Calculated properties

MnCoCSe (Pmn21, No. 31) by MACE-MPA-0 (machine-learned potential) => bulk modulus 91 GPa
WTiC (P3m1, No. 156) by r2SCAN => bulk modulus 257 GPa